O vacancy in a-InGaZnO4, 168-atom model no. 4 by HSE06 + transition-state theory with r²SCAN prefactors (remark: a learned potential made the glass; not checked against measurements) => log D (base 10, D in cm²/s) for the +2 charge state at 100 °C -21.4, log D (base 10, D in cm²/s) for the +2 charge state at 200 °C -17.1, log D (base 10, D in cm²/s) for the +2 charge state at 300 °C -14.3, log D (base 10, D in cm²/s) for the +2 charge state at 400 °C -12.3